Simulation summary

rhombohedral Li2NbBiO6 (lithium niobium bismuth oxide) (space group R-3), under uniaxial strain of +0.75% in the [0001] direction; PBEsol; lattice constant a 5.198 Å; lattice constant c 14.42 Å; density 6.079 g/cm³; mean distance to the nearest neighbour 1.974 Å; shortest distance from Bi to its first shell of neighbours 2.112 Å; longest distance from Bi to its first shell of neighbours 2.112 Å
cubic Pb3HgNbP4 (lead mercury niobium phosphide) (space group P-43m), at 8 gigapascals; r2SCAN; calculated band gap 0.00 eV
hexagonal diamond silicon, (0001)-plane biaxial strain: -0.75%; PBEsol (remark: doubtful); static permittivity 13.4 [experimental value: unstrained Si (Fd-3m): static permittivity 11.8 (pure)]
monoclinic ordered Ta0.5Nb0.5C (space group C2/m), under uniaxial strain of +0.8% in the [001] direction; r2SCAN; density of states within about 0.2 eV of the Fermi level 0.338 states/eV per atom; energy relative to the unstrained cell 1.043 meV/atom; uniaxial stress, positive in tension 3.796 GPa
Y2Sc5AlN8 (space group C222); optB86b-vdW; volume 11.9 Å³ per atom
orthorhombic Ti3TaSi8 (titanium tantalum silicide) (space group C222); r2SCAN; calculated band gap 0.00 eV
ordered W0.5Mo0.5Te2, nanosheet, isotropic in-plane strain of -0.8%; GLLB-SC; hole mass (harmonic mean over directions) 0.515 m_e
PbHg5S6 (space group Pm); PBE; density 6.896 g/cm³; mean distance to the nearest neighbour 2.606 Å; lattice constant a 7.324 Å; lattice constant b 4.285 Å; lattice constant c 10.76 Å; β of the conventional cell 91.00 °